compound; symmetry; case; experiment; method; remark; result
BaCu2Si; R-3m; Ni substituting for Cu, 1 in 16; -; DFT (r2SCAN); -; "unit cell dimension a 4.161 Å; unit cell dimension c 16.91 Å; average distance from the dopant site to its 6 nearest neighbors 2.424 Å; lattice volume change on a per-atom basis -0.451 %"
SrAgBi; F-43m; -; -; DFT (r2SCAN); -; "unit cell dimension a 7.157 Å; mass density 7.327 g/cm3; avg. NN distance r_NN 3.099 Å; average distance from Ag to its 8 nearest neighbors 3.099 Å"
PtAg2Cu3; Pmmm; Zn substituting for Ag, 1 in 12; -; DFT (r2SCAN); -; "unit cell dimension a 2.763 Å; b-axis lattice constant 3.698 Å; unit cell dimension c 8.244 Å; average distance from the dopant site to its 12 nearest neighbors 2.705 Å; lattice volume change on a per-atom basis -0.732 %"
In₃Hf₂Mg; No. 123; substitutional Hg impurity at the In site (HgIn) (next to 4 Hf, 4 In and 4 Mg), x_Hg = 3.7%; -; DFT (r2SCAN); doubtful: differences from other cells or methods may come from unequal k-meshes, smearings or other settings; "unit cell dimension a 3.110 Å; unit cell dimension c 13.37 Å"
LiNbO3-type ZnGeO3; R3c; -; -; hybrid DFT (HSE06); -; "unit cell dimension a 5.012 Å; unit cell dimension c 13.05 Å; mass density 6.527 g/cm3; avg. NN distance r_NN 1.891 Å; average distance from Ge to its 6 nearest neighbors 1.908 Å"
SrMg6Zn4; P-6m2; -; -; DFT (r2SCAN); -; "unit cell dimension a 7.722 Å; unit cell dimension c 4.503 Å"
Cs2PdTe2; Pbam; -; -; DFT (r2SCAN); -; "unit cell dimension a 7.002 Å; b-axis lattice constant 13.43 Å; unit cell dimension c 4.099 Å"
SnGe₁₁; No. 8; substitutional Sb impurity at the Sn site (SbSn), 1 out of 4; -; DFT (r2SCAN); -; "unit cell dimension a 17.78 Å; b-axis lattice constant 4.075 Å; unit cell dimension c 8.157 Å; average distance from the dopant site to its 4 nearest neighbors 2.642 Å; lattice volume change on a per-atom basis 0.664 %"
Sc3InS; R-3m; -; -; DFT (r2SCAN); -; "unit cell dimension a 6.795 Å; unit cell dimension c 8.320 Å"
LiPoO₂Br; No. 11; -; -; DFT (r2SCAN); -; "unit cell dimension a 6.346 Å; b-axis lattice constant 4.102 Å; unit cell dimension c 7.191 Å; mass density 5.816 g/cm3; avg. NN distance r_NN 2.133 Å; β (conventional cell) 90.60 deg"
CoNbAs; No. 62; -; -; DFT (r2SCAN); -; "unit cell dimension a 6.280 Å; b-axis lattice constant 3.719 Å; unit cell dimension c 7.107 Å"
Ru₅Zr₄Sc; No. 123; -; -; DFT (r2SCAN); -; "unit cell dimension a 3.251 Å; unit cell dimension c 16.23 Å; mass density 8.857 g/cm3; avg. NN distance r_NN 2.791 Å; closest atom–atom distance 2.762 Å"
Ge₂Sb₂Se₅; No. 164; -; -; r2SCAN+rVV10; -; "unit cell dimension a 3.997 Å; unit cell dimension c 16.19 Å; mass density 5.810 g/cm3; avg. NN distance r_NN 2.791 Å; average spacing between neighboring layers 16.19 Å"
Nb3ReSe8; Cm; -; -; rev-vdW-DF2; -; "unit cell dimension a 12.93 Å; b-axis lattice constant 3.395 Å; unit cell dimension c 11.76 Å; mass density 7.139 g/cm3; avg. NN distance r_NN 2.567 Å; β (conventional cell) 98.83 deg"
Co₄Rh₃; No. 139; -; -; DFT-PBEsol; -; "unit cell dimension a 2.604 Å; unit cell dimension c 24.55 Å"
Al₉CoMoNb; No. 149; substitutional Ag impurity at the Al site (AgAl) (site 3 of 4), 1 out of 27; -; DFT (r2SCAN); -; "unit cell dimension a 4.894 Å; unit cell dimension c 8.721 Å; average distance from the dopant site to its 12 nearest neighbors 2.816 Å; lattice volume change on a per-atom basis 0.483 %"
W₆Ta₅Ti; No. 12; -; -; DFT (r2SCAN); -; "unit cell dimension a 7.880 Å; b-axis lattice constant 13.65 Å; unit cell dimension c 4.553 Å"
Ga₄CuNi; No. 69; substitutional Li impurity at the Ni site (LiNi), 1 out of 4; -; DFT (r2SCAN); doubtful: the k-mesh, or the interpolation on it, may be too coarse; "unit cell dimension a 8.366 Å; b-axis lattice constant 8.388 Å; unit cell dimension c 10.12 Å"
ZnMgO₂; No. 25; substitutional Al impurity at the Zn site (AlZn) (site 2 of 3), 1 out of 8; -; DFT (r2SCAN); -; "unit cell dimension a 3.231 Å; b-axis lattice constant 6.453 Å; unit cell dimension c 9.079 Å; average distance from the dopant site to its 4 nearest neighbors 1.795 Å; lattice volume change on a per-atom basis 0.138 %"
Ga₃In₃As₂Sb₄; No. 25; substitutional B impurity at the Ga site (BGa) (site 1 of 3), 1 out of 6; -; DFT (r2SCAN); -; "unit cell dimension a 4.318 Å; b-axis lattice constant 4.327 Å; unit cell dimension c 18.45 Å; average distance from the dopant site to its 4 nearest neighbors 2.360 Å; lattice volume change on a per-atom basis -3.579 %"
W₂S₃Se; No. 10; -; -; r2SCAN+D3(BJ); -; "unit cell dimension a 5.538 Å; b-axis lattice constant 3.201 Å; unit cell dimension c 12.60 Å; mass density 8.071 g/cm3; avg. NN distance r_NN 2.423 Å; β (conventional cell) 90.50 deg"
NbTe2; -; sheet; -; DFT (r2SCAN); -; "unit cell dimension a 3.713 Å; geometric thickness (center to center of the outermost atoms) 3.637 Å"
PdTe2; P-3m1; Fe substituting for Pd, 1 in 9; -; DFT (r2SCAN); -; "unit cell dimension a 4.041 Å; unit cell dimension c 5.233 Å; average distance from the dopant site to its 6 nearest neighbors 2.553 Å; lattice volume change on a per-atom basis -1.194 %"
γ-MoC; -; substitutional B impurity at the C site (BC), 1 out of 18; -; DFT (r2SCAN); -; "unit cell dimension a 2.915 Å; unit cell dimension c 2.823 Å; average distance from the dopant site to its 6 nearest neighbors 2.216 Å; lattice volume change on a per-atom basis 0.533 %"
Sb₄S₃Te₃; No. 1; substitutional Pb impurity at the Sb site (PbSb) (next to 2 S), 1 out of 12; -; DFT-PBEsol; -; "unit cell dimension a 7.172 Å; b-axis lattice constant 7.020 Å; unit cell dimension c 8.300 Å; average distance from the dopant site to its 2 nearest neighbors 2.695 Å; lattice volume change on a per-atom basis -3.070 %"
RhPdCuIn; F-43m; Ru substituting for Rh, 1 in 8; -; DFT (r2SCAN); -; "unit cell dimension a 6.200 Å; average distance from the dopant site to its 8 nearest neighbors 2.682 Å; lattice volume change on a per-atom basis 0.072 %"
AgSc₃Mg₂; No. 123; -; -; DFT (r2SCAN); -; "unit cell dimension a 3.518 Å; unit cell dimension c 10.69 Å; mass density 3.659 g/cm3; avg. NN distance r_NN 3.031 Å; average distance from Mg to its 14 nearest neighbors 3.290 Å"
4H-PbI2; P63mc; -; "a = 4.56, c = 13.96 Å (4H); PbI2 (hexagonal, P-3m1): density 6160 kg/m³, or 6.16 g/cm³ (298 K)"; r2SCAN+D3(BJ); -; "unit cell dimension a 4.581 Å; unit cell dimension c 14.20 Å; mass density 5.932 g/cm3; avg. NN distance r_NN 3.242 Å; average spacing between neighboring layers 7.100 Å"
B₆P₅As; No. 8; substitutional S impurity at the P site (SP) (site 2 of 5), 1 out of 10; -; DFT (r2SCAN); -; "unit cell dimension a 16.73 Å; b-axis lattice constant 3.242 Å; unit cell dimension c 5.618 Å; average distance from the dopant site to its 4 nearest neighbors 2.011 Å; lattice volume change on a per-atom basis -0.086 %"
SnGeSi; No. 74; -; -; DFT (r2SCAN); -; "unit cell dimension a 4.124 Å; b-axis lattice constant 4.181 Å; unit cell dimension c 17.82 Å; mass density 4.744 g/cm3; avg. NN distance r_NN 2.497 Å; closest contact distance among atoms other than hydrogen 2.456 Å"
AgMnTiS4; Imma; -; -; DFT-PBEsol; -; "unit cell dimension a 7.052 Å; b-axis lattice constant 7.204 Å; unit cell dimension c 10.06 Å"
TlThTe₂Cl; No. 2; -; -; DFT (r2SCAN); -; "unit cell dimension a 4.528 Å; b-axis lattice constant 9.302 Å; unit cell dimension c 9.663 Å"